Computed values

| formula | symmetry | case | theory | remark | E_form [eV] |
|---|---|---|---|---|---|
| TaWS2Se2 | - | neutral Se vacancy (next to 1 Ta and 2 W) in a sheet, 36-atom cell, from the pure elements | DFT (LDA) | doubtful: it includes the strain energy of another functional's geometry | 2.72 |
| Ga7AlAs7Sb | R3m, no. 160 | neutral v_Ga defect (site 2 of 7), 48-site supercell, all Δμ = 0 relative to the elemental phases | r2SCAN+D4 | doubtful: it includes the strain energy of another functional's geometry | 1.83 |
| Mn3Pd4Zn | I4/mmm, no. 139 | neutral v_Mn defect (next to 4 Mn and 8 Pd), 32-site supercell, all Δμ = 0 relative to the elemental phases | DFT-PBEsol | - | 1.60 |
| La2Ti2O7 | C2/m, no. 12 | neutral v_O defect (site 1 of 3), 33-site supercell, all Δμ = 0 relative to the elemental phases | DFT-HSE06 | - | 6.01 |